Computed values

r2SCAN meta-GGA predicts that YCuZnIn (space group F-43m) has a real part of the dielectric function at 633 nm of 0.69 and an ε2 at 633 nm of 34.
r2SCAN meta-GGA gives ZrNb3 (space group Cmcm) a real part of the dielectric function at 633 nm of -7.5 and an ε2 at 633 nm of 15.
r2SCAN meta-GGA predicts that HfRu3Al2 (space group P4/mmm) has a real part of the dielectric function at 633 nm of 7.3 and an ε2 at 633 nm of 11.
r2SCAN meta-GGA gives Zr6GaBi (space group Pm-3) a real part of the dielectric function at 633 nm of -2.7 and an ε2 at 633 nm of 21.
r2SCAN meta-GGA predicts that Y2AuAl6Ge4 (space group R-3m) has a real part of the dielectric function at 633 nm of 13 and an ε2 at 633 nm of 20.
r2SCAN meta-GGA predicts that RhAuAl2 (space group P4/mmm) has a real part of the dielectric function at 633 nm of -3.8 and an ε2 at 633 nm of 9.0.
r2SCAN meta-GGA predicts that SrCa5Zn4 (space group P4/mmm) has a real part of the dielectric function at 633 nm of -6.8 and an ε2 at 633 nm of 6.2.
r2SCAN meta-GGA predicts that Ti2WGe2 (space group P4/mbm) has a real part of the dielectric function at 633 nm of 2.3 and an ε2 at 633 nm of 18.
r2SCAN meta-GGA gives MgTi2Pd4Zn (space group R-3m) a real part of the dielectric function at 633 nm of -3.0 and an ε2 at 633 nm of 16.
r2SCAN meta-GGA predicts that Y2GaAl (space group Fm-3m) has a real part of the dielectric function at 633 nm of -2.7 and an ε2 at 633 nm of 31.
r2SCAN meta-GGA predicts that Pd8Ga (space group I4/mmm) has a real part of the dielectric function at 633 nm of -14 and an ε2 at 633 nm of 17.
r2SCAN meta-GGA gives CaAg4P2 (space group R-3m) a real part of the dielectric function at 633 nm of 16 and an ε2 at 633 nm of 20.
r2SCAN meta-GGA gives Y2Cu2Sb (space group P4/mbm) a real part of the dielectric function at 633 nm of 5.1 and an ε2 at 633 nm of 17.
r2SCAN+rVV10 gives HfTeSe (space group P2_1/m) a real part of the dielectric function at 633 nm of 5.4 and an ε2 at 633 nm of 21.
r2SCAN meta-GGA predicts that Ca4Ag3Au (space group P4/mmm) has a real part of the dielectric function at 633 nm of -8.6 and an ε2 at 633 nm of 8.5.
r2SCAN meta-GGA gives Sr4AgZn3 (space group Pmm2) a real part of the dielectric function at 633 nm of -8.6 and an ε2 at 633 nm of 7.1.